DFT results

r²SCAN predicts that Hg2Zn2OF6 (Fd-3m) has a linear pressure coefficient of E$_g$ of 17.2 meV/GPa, a computed slope of E$_g$ versus the natural logarithm of volume of -1.97 eV, a computed dE_g^dir/d ln V of -1.97 eV and a hydrostatic bulk modulus of 114 GPa.
r²SCAN predicts that CaIr$_2$As$_2$ (P3$_2$21) has an average partial charge on calcium by Bader partitioning of 1.48 e, an average partial charge on iridium by Bader partitioning of -0.62 e and an average partial charge on arsenic by Bader partitioning of -0.12 e.
r2SCAN shifted to the HSE06 gap predicts that PbAuAsO$_4$ (P2/c) has a computed excess of the optical onset over the energy gap of 0.92 eV, a direct absorption onset at α = 10 μm⁻¹ of 3.69 eV, a direct contribution to the absorption coefficient at 589 nm of 0.00 per μm and an ideal solar cell efficiency η (thickness L = 0.5 μm, direct absorption) of 4.2 %.
r²SCAN predicts that CaTi2WO8 (C2/m) has a conduction-band effective mass along b of 1.0 m0, a m$_e$* at 15° from [101] of 2.1 m0 and a m$_e$* at 10° from [10$\bar{1}$] of 2.3 m0.